Formula	Case	Method	Remark	Log10 of the uptake rate on TiN(100) over that on Al2O3 (150 °C)
bare (100) face of TiN vs. amorphous Al₂O₃ with 7.2 OH per nm²	initial uptake of tetrakis(dimethylamido)molybdenum after the inhibitor bis(dimethylamino)dimethylsilane (100 Pa; a full layer wherever it stays), precursor pressure at the surface 10 Pa	transition-state theory on r2SCAN+rVV10 (no better than guessing on published processes)	this method missed its lab check on sticking probabilities; first steps on ideal surfaces, not a film's selectivity; one patch of a glass that a learned potential made; the slab has a lower form; this approach missed its lab check on selectivity; uptake on TiN(100) is rough	-10.1